Simulation summary

Formula & Functional & Remark & Result \\
\hline
isolated Ru atom adsorbed on Ta(110) covered by two pseudomorphic Ti overlayers & PBEsol & the program warned about an electronic state; the added element's arrangement is assumed & nearest-neighbor Ti distance at the saddle point of the minimum-barrier hop 2.23 angstrom; transition-state height above the clean surface's topmost atom, for the lowest-barrier hop 1.60 angstrom; Hirshfeld spin moment (absolute value) of the diffusing adatom at the top of the lowest hopping barrier 0.00 μB \\
single F adatom on bare rutile TiO2(110) & r2SCAN+rVV10 & may depend on the cell and k-mesh; depends on the slab's thickness & nearest-neighbor Ti distance at the lowest-energy site 1.75 angstrom; adatom z coordinate at its ground-state site, with the clean surface's topmost atom at z = 0 0.79 angstrom; Bader charge at the most stable site -0.59 e; magnitude of the adatom's Hirshfeld magnetic moment (spin only) at the lowest-energy site 0.00 μB \\
adsorbed Ni monomer on compressively strained Ti(0001) (1.5%, biaxial) & PBEsol & the program warned about an electronic state & nearest-neighbor Ti distance at the saddle point of the minimum-barrier hop 2.29 angstrom; transition-state height above the clean surface's topmost atom, for the lowest-barrier hop 1.65 angstrom; Hirshfeld spin moment (absolute value) of the diffusing adatom at the top of the lowest hopping barrier 0.01 μB \\